Sc8As3Te4S (space group R-3m), neutral As-on-Sc antisite (next to 2 As, 1 S and 3 Te), 32-atom cell, from the pure elements
functional: DFT-PBEsol
defect formation energy: 3.4 eV